First-principles data

## m-HfO2, Cu-for-Hf substitution
r²SCAN with HSE06 band edges results
remark: a further charge may be stable; this method missed its lab check
lowest stable charge: -3 e

## the reaction CH2N* → HCN* + H* on Rh(111)
harmonic transition-state theory on optB88-vdW//rev-vdW-DF2 results
remark: the same calculation in rev-vdW-DF2 missed its lab check on barriers
log10 of the forward rate constant in s⁻¹ (200 °C): 4.8
log10 of the forward rate constant in s⁻¹ (300 °C): 6.3
log10 of the forward rate constant in s⁻¹ (400 °C): 7.3
log10 of the backward rate constant in s⁻¹ (300 °C, per site at unit coverages): 6.5

## a-In-Zn-O (cation ratio In:Zn = 1:1), O atom (bonded to 2 In and 2 Zn at 1.93 to 2.14 Å), defect-free, quenched sample 2
r²SCAN with semicore states results
remark: such values missed their lab check; a learned potential made the glass
quadrupole coupling C_Q of ¹⁷O: -1.80 MHz

## Ti in place of one Mo atom 1.4 Å below the Mo(100) surface
BEEF-vdW on rescaled rev-vdW-DF2 geometries results
remark: the same calculation in rev-vdW-DF2 missed its lab check on pure metals
substitution energy (Ti taken from solid Ti, Mo returned to solid Mo): -0.54 eV
segregation energy (from the like site 4.6 Å deep, negative if this site is favored): -0.01 eV

## bare W(110) surface, reaction EtOH → OEt* + H* (by O-H scission; EtOH = ethanol), 1.13 nm² cell, gas at 10 Pa
transition-state theory on rev-vdW-DF2//r²SCAN+rVV10 results
remark: this method missed its lab check on sticking probabilities
log10 of the net rate per site in s⁻¹, ignoring competing reactions (150 °C): 4.6
log10 of the net rate per site in s⁻¹, ignoring competing reactions (250 °C): 4.5
log10 of the net rate per site in s⁻¹, ignoring competing reactions (350 °C): 4.5
log10 of the net rate per site in s⁻¹, ignoring competing reactions (450 °C): 4.4

## gas-phase dissociation YCl2(SMe)⁺ → YCl2 + SMe⁺
ωB97M-V//ωB97X-D3(BJ) results
remark: not checked against measurements
dissociation energy at 0 K: 4.32 eV

## amorphous In-Ga-Zn oxide (In:Ga:Zn = 5:1:6), metal with a share of the trapped electrons at an O vacancy holding one H (charge -1; with two electrons trapped on metals)
LAK on r²SCAN geometries results
remark: such values missed their lab check, which had only other elements; a learned potential made the glass; most sites may ionize in a larger cell; some sites aren't minima in HSE06; some sites include a lasting rearrangement of the glass; most sites are probably less stable than at charge +1
size of the quadrupole coupling C_Q of ¹¹⁵In (mean over 14 sites where that is In): 256 MHz
size of the quadrupole coupling C_Q of ¹¹⁵In (lowest of 14 sites where that is In): 96 MHz
size of the quadrupole coupling C_Q of ¹¹⁵In (highest of 14 sites where that is In): 382 MHz
scatter (1σ) of the size of the quadrupole coupling C_Q of ¹¹⁵In (over 14 sites where that is In): 85 MHz
size of the quadrupole coupling C_Q of ¹¹⁵In (mean over the 4 sites where it's bonded to 3 O): 311 MHz
size of the quadrupole coupling C_Q of ¹¹⁵In (mean over the 4 sites where it's bonded to 3 O and 1 H): 305 MHz

## adsorbed SiH on the (111) surface of nickel, 0.85 nm² cell
rev-vdW-DF2 results
remark: not checked against measurements; lies above a mixture of thinner and denser layers in rev-vdW-DF2
mean formation energy per adsorbate (10.6 per nm², against SiH4(g) and H2(g)): -1.15 eV